Simulation summary

Within DFT (r2SCAN), SiO2–P2O5–SrO glass (67 mol% SiO2, 13.6 mol% P2O5, 19.3 mol% SrO) (remark: a learned potential made the glass) is found to have an ε(0) of 5.352.
Within DFT (r2SCAN), ZrO2–La2O3 glass (79.5 mol% ZrO2, 20.5 mol% La2O3) (remark: a learned potential made the glass) is found to have an ε(0) of 24.322.
Within DFT (r2SCAN), amorphous Hf84Al9Zr7 oxide (remark: a learned potential made the glass) is found to have an ε(0) of 20.253.
HfO2–Al2O3 glass (79.5 mol% HfO2, 20.5 mol% Al2O3) was studied in DFT (r2SCAN) (remark: a learned potential made the glass), where its ε(0) equals 16.361.
Within DFT (r2SCAN), Al2O3–La2O3–SrO glass (61.4 mol% Al2O3, 14 mol% La2O3, 24.6 mol% SrO) (remark: a learned potential made the glass) is found to have an ε(0) of 11.945.
Within DFT (r2SCAN), SiO2–Na2O–SrO–Y2O3 glass (70.2 mol% SiO2, 12.9 mol% Na2O, 12.9 mol% SrO, 4.1 mol% Y2O3) (remark: a learned potential made the glass) is found to have an ε(0) of 6.871.
TiO2–Al2O3–Nb2O5 glass (55.1 mol% TiO2, 22.5 mol% Al2O3, 22.5 mol% Nb2O5) was studied in DFT (r2SCAN) (remark: a learned potential made the glass), where its ε(0) equals 20.147.
Within DFT (r2SCAN), Al2O3–HfO2–La2O3 glass (53.5 mol% Al2O3, 42.5 mol% HfO2, 3.9 mol% La2O3) (remark: a learned potential made the glass) is found to have an ε(0) of 12.960.
amorphous Sb9Se91 was studied in r2SCAN+rVV10 (remark: a learned potential made the glass), where its static permittivity εs equals 11.7.
Al2O3–HfO2 glass (58.7 mol% Al2O3, 41.3 mol% HfO2) was studied in DFT (r2SCAN) (remark: a learned potential made the glass), where its ε(0) equals 10.788.
Within DFT (r2SCAN), amorphous Si12Se88 (remark: a learned potential made the glass) is found to have an ε(0) of 6.954.
Si0.39B0.35Al0.26O0.88N0.54 glass was studied in DFT (r2SCAN) (remark: a learned potential made the glass), where its ε(0) equals 6.281.
SiO2-TiO2 glass (molar ratio 86:14) was studied in DFT (r2SCAN) (remark: a learned potential made the glass), where its ε(0) equals 4.559.
amorphous Ge28As26Sb15Se31 was studied in DFT (r2SCAN) (remark: a learned potential made the glass), where its ε(0) equals 20.152.
Al2O3–Y2O3 glass (53 mol% Al2O3, 47 mol% Y2O3) was studied in DFT (r2SCAN) (remark: a learned potential made the glass), where its ε(0) equals 12.989.
Within DFT (r2SCAN), Se60Si40 glass (remark: a learned potential made the glass) is found to have an ε(0) of 6.628.
Within DFT (r2SCAN), TiO2–HfO2–Nb2O5 glass (50.3 mol% TiO2, 38 mol% HfO2, 11.7 mol% Nb2O5) (remark: a learned potential made the glass) is found to have an ε(0) of 24.070.
Within DFT (r2SCAN), Ta2O5–MgO glass (47.1 mol% Ta2O5, 52.9 mol% MgO) (remark: a learned potential made the glass) is found to have an ε(0) of 16.096.
Within DFT (r2SCAN), Ge37Sb5Se58 glass (at.%) (remark: a learned potential made the glass) is found to have an ε(0) of 14.909.
Within DFT (r2SCAN), TiO2–Nb2O5 glass (90.7 mol% TiO2, 9.3 mol% Nb2O5) (remark: a learned potential made the glass) is found to have an ε(0) of 31.736.
In2O3–SiO2–Ga2O3 glass (52.8 mol% In2O3, 37.4 mol% SiO2, 9.8 mol% Ga2O3) was studied in DFT (r2SCAN) (remark: a learned potential made the glass), where its ε(0) equals 12.559.
Within DFT (r2SCAN), In2O3–SnO2–MgO glass (46 mol% In2O3, 46.7 mol% SnO2, 7.3 mol% MgO) (remark: a learned potential made the glass) is found to have an ε(0) of 15.795.
Within DFT (r2SCAN), amorphous Sn52Ga40Al8 oxide (remark: a learned potential made the glass) is found to have an ε(0) of 12.599.
amorphous Si91B9 oxynitride with 68% N was studied in DFT (r2SCAN) (remark: a learned potential made the glass), where its ε(0) equals 7.140.
Within DFT (r2SCAN), In2O3–Ga2O3–Al2O3 glass (59 mol% In2O3, 22 mol% Ga2O3, 19 mol% Al2O3) (remark: a learned potential made the glass) is found to have an ε(0) of 12.931.
Hf0.87Lu0.13O1.16N0.52 glass was studied in DFT (r2SCAN) (remark: a learned potential made the glass), where its ε(0) equals 21.077.
SiO2–Al2O3–SrO glass (46.7 mol% SiO2, 19.8 mol% Al2O3, 33.5 mol% SrO) was studied in DFT (r2SCAN) (remark: a learned potential made the glass), where its ε(0) equals 7.843.
Within DFT (r2SCAN), Al2O3–ZrO2–SiO2–Li2O glass (61.3 mol% Al2O3, 16.8 mol% ZrO2, 15.1 mol% SiO2, 6.7 mol% Li2O) (remark: a learned potential made the glass) is found to have an ε(0) of 9.116.
Within DFT (r2SCAN), amorphous Zr89La11 oxide (remark: a learned potential made the glass) is found to have an ε(0) of 23.325.
ZrO2–MgO–Ta2O5–SiO2 glass (48.3 mol% ZrO2, 25.8 mol% MgO, 12.4 mol% Ta2O5, 13.5 mol% SiO2) was studied in DFT (r2SCAN) (remark: a learned potential made the glass), where its ε(0) equals 18.294.
N55Si45 glass (mass density 2.986 g cm⁻³) was studied in DFT (r2SCAN) (remark: a learned potential made the glass), where its ε(0) equals 8.481.
amorphous Ga53Sn34Si13 oxide was studied in DFT (r2SCAN) (remark: a learned potential made the glass), where its ε(0) equals 11.747.